First-principles data

an O vacancy with 2 La in place of Hf and Zr beside it near the interface of orthorhombic Hf0.5Zr0.5O2(100) on amorphous SiO2 (at a depth of 0.3 Å in orthorhombic Hf$_{0.5}$Zr$_{0.5}$O$_{2}$, measured from interface 1) was studied in DFT-r2SCAN (remark: one site in one model; not checked against measurements), where its passivation reaction energy (negative if exothermic) exchanging atoms with double hcp La, hcp Hf and hcp Zr (Fermi level at mid-gap of orthorhombic Hf0.5Zr0.5O2) equals 0.82 eV. The ligand transfer O* + PCl3 → O-PCl2* + Cl*, which hands Cl to a top Hf atom (originally bonded to 6 O) on bare monoclinic HfO2(-111) (1.31 nm² cell) was studied in transition-state theory on r²SCAN+rVV10 (remark: not checked against measurements; the ligand ends on another atom), where its log10 of the kinetic constant in s⁻¹ for the adsorbed molecule passing over the barrier at 150 °C equals 12.0, its log10 of the kinetic constant in s⁻¹ for the adsorbed molecule passing over the barrier at 250 °C equals 12.1 and its log10 of the kinetic constant in s⁻¹ for the adsorbed molecule passing over the barrier at 350 °C equals 12.2. the gas-phase dissociation B(CF3)2⁺ (rearranged) → B(CF3)⁺ + CF3 was studied in ωB97M-V//ωB97X-D3(BJ) (remark: not checked against measurements), where its fragmentation energy at 0 K equals 7.91 eV. Within transition-state theory on r²SCAN-D4//ωB97M-V, the gas-phase reaction BH2(NMe2) → BH3 + MeN=CH2 (remark: not checked against measurements; the saddle lies below the separated products) is found to have a log10 k∞ (s⁻¹) at 200 °C of -11.0, a log10 k∞ (s⁻¹) at 300 °C of -6.6 and a log10 k∞ (s⁻¹) at 400 °C of -3.5. fcc Rh(100) roughened by a two-layer-high mound of about one monolayer of its own atoms (116 Å² surface cell) was studied in r²SCAN + Boltzmann transport (remark: this method missed its lab check), where its diffuse scattering fraction 1 - p (0 for specular scattering) equals 0.962 and its excess resistivity × film thickness per surface, thick-film limit equals 6.40 μΩ cm nm. Within B2GP-PLYP-D3(BJ)//ωB97X-D3(BJ), gaseous ZnMe(SiH3) (name: methyl(silyl)zinc) (remark: not checked against measurements) is found to have a vertical ionisation energy (VIE) of 9.04 eV and an adiabatic ionization energy (AIE) of 8.51 eV. An In atom (bonded to 6 O at 2.09 to 2.31 Å) in amorphous In-Ga-Zn oxide (In:Ga:Zn = 2:3:1) (defect-free, quenched sample 1) was studied in HSE06 on r²SCAN geometries (remark: such values missed their lab check, which had only other elements; a learned potential made the glass), where its indium-115 quadrupolar coupling C_Q equals 228 MHz. Within DFT-r2SCAN, the point defect $\mathrm{O_{i}}$ in Mo$_{3}$Si (space group #223) (remark: not checked against measurements) is found to have an E$_{f}$ − E$_{f}$,min for O sites, Mo-rich limit bounded by zero native defect formation energy of 0.35 eV, an E$_{f}$ − E$_{f}$,min for O sites, Si-rich limit bounded by zero native defect formation energy of 0.50 eV and a ΔE$_{f}$ relative to the most stable O site (midpoint chemical potentials) of 0.01 eV.